DFT results

| compound | symmetry | case | functional | calculated band gap [eV] |
|---|---|---|---|---|
| tetragonal BaMn2PAs | I4mm | - | HSE06 | 0.00 |
| monoclinic Cu2CdGeS3Te | Cm | (010)-oriented surface, film thickness 7.9 Å | HISS+SOC | 2.82 |
| RhPt3In | Cmcm | - | OFR2 | 0.00 |
| orthorhombic Nb2V3W3 | Cmmm | - | HSE06 | 0.00 |
| Ti3WIr2 | - | (110) thin film, slab thickness ca. 9 Å, Miller indices {110} in the underlying cubic lattice, Co substitution at the outermost Ir positions | r2SCAN | 0.00 |
| tetragonal MgCe2Cu2 | P4/mbm | (100)-oriented surface, film thickness 3.9 Å | LDA (VWN) | 0.00 |
| tetragonal VCr7 | I4/mmm | (100)-oriented surface, film thickness 4.0 Å | vdW-DF2 | 0.00 |
| Ag4CuZn5 | P4/mmm | - | HISS | 0.00 |